Simulation summary

| crystal | symmetry | theory | minimum optical phonon frequency ω_min at the Γ point (imaginary modes negative) [cm^-1] |
|---|---|---|---|
| NiAuAgSn2 | #156 | PET-OMat-S (machine-learned potential) | 58.16 |
| TaW4ZrN6 | P-6m2 | MACE-MPA-0 (machine-learned potential) | 52.51 |